Simulation summary

[DFT (r2SCAN)] SiO2 (P3121), (11-20) surface, α-quartz structure, 17.2 Å slab, relaxed in the 1×1 cell, a corrugated cut whose sides interlock by 1.41 Å, with O outermost on both sides, on one of the slab's two faces, for the O atom 1.35 Å below the outermost atom (remark: may depend on the slab's thickness; the slab may have begun to change phase, so it may depend on the thickness; the clean faces are a reconstruction, which may need heat to form): outward displacement from the ideal bulk position = -0.12 Å, lateral displacement relative to the bulk-terminated position = 0.72 Å, partial charge from Bader analysis = -1.62 e, d_min(O-Si) = 1.595 Å
[DFT (r2SCAN)] α-quartz GeO2 (P3_121), (Y_Ge–F_O) defect complex, q = 0: Bader effective charge of an individual O atom at a distance of 4.3 Å from the defect center = -1.26 e
[hybrid DFT (HSE06)] 4H-SiC, (Sc_Si–O_C) defect complex, most favourable atomic arrangement for each defect charge (remark: not checked against measurements): thermodynamic transition level ε(0/-1) relative to the valence band maximum at a hydrostatic volumetric strain of -1.5% = 2.615 eV, thermodynamic transition level ε(0/-1) relative to the valence band maximum at a hydrostatic volumetric strain of +1.5% = 2.557 eV, defect level E(0/-1) − Ev, (001) biaxial strain of +2% = 2.709 eV, (0/-1) charge transition level above the VBM at -1% strain under uniaxial stress along [100], most favorable defect orientation = 2.488 eV, (0/-1) charge transition level above the VBM at +1% strain under uniaxial stress along [100], most favorable defect orientation = 2.633 eV
[r²SCAN+rVV10//rev-vdW-DF2] the reaction Ti(N(CH3)2)4* → Ti(N(CH3)2)3* + N(CH3)2* on Si-terminated C54-TiSi2(111) precovered with 13.2 H per nm², 1.82 nm² cell (remark: the same calculation in rev-vdW-DF2 missed its lab check on clean surfaces' barriers; the layer has a lower arrangement that the search missed; the surface itself rearranges; counts from the reactant's rearranged layer; the top may be too high, as its layer is in a higher form than the reactant's; the search may have missed a lower arrangement of the layer; may include a further rebuilding of the surface; any barrier to entering the layer is left out): transition-state energy relative to the gas-phase reactant = -0.38 eV
[PBEsol on rescaled r²SCAN geometries] ruthenium silicide RuSi (Pm-3m), He bound to the Si vacancy (remark: not checked against measurements): base-10 logarithm of the number of vacancies per host atom needed to bind half of the helium atoms at 100 °C = -59.6, base-10 logarithm of the number of vacancies per host atom needed to bind half of the helium atoms at 400 °C = -32.9, base-10 logarithm of the number of vacancies per host atom needed to bind half of the helium atoms at 800 °C = -20.5
[ωB97M-V//ωB97X-D3(BJ)] gas-phase protolysis Cu(iPr-amd) + HN(CH3)2 → Cu(N(CH3)2) + HiPr-amd, HiPr-amd: N,N'-diisopropylacetamidine, iPr-amd: N,N'-diisopropylacetamidinate: Eckart tunnelling factor κ at 100 °C for the highest TS = 1, Eckart tunnelling factor κ at 200 °C for the highest TS = 1, Eckart tunnelling factor κ at 300 °C for the highest TS = 1, Eckart tunnelling factor κ at 400 °C for the highest TS = 1
[DFT (r2SCAN)] aluminum nitride AlN, (Sc_Al–Sc_Al) defect complex, most favourable atomic arrangement for each defect charge (remark: not checked against measurements): lowest principal elastic dipole moment at charge -1 and EF = Ev (positive sign: defect expands the lattice) = 13.5 eV, intermediate principal value of the elastic dipole tensor (positive = expansive) for charge state -1, Fermi level at the VBM = 25.1 eV, maximum principal elastic dipole, charge -1, EF − E_VBM = 0 (positive for expansion) = 27.7 eV
[r²SCAN+rVV10] H-terminated Ge(111) (one H per surface Ge atom), etch step (*Ge)SiH2Cl + HF(g) → *GeH + SiH2ClF(g) (HF breaking the last Si-Ge back bond), supercell cross-section 1.25 nm²: difference in outward supercell dipole between the transition state and the starting surface (TS minus surface) = -0.14 e Å, q_Hirshfeld(reacting Ge, TS) = 0.00 e, q_Hirshfeld(reacting Si, TS) = 0.30 e, q_Hirshfeld(reacting F, TS) = -0.15 e, q_Hirshfeld(reacting H, TS) = 0.04 e, Δμ per cell along the outward normal (final minus initial surface, any gaseous product removed) = 0.09 e Å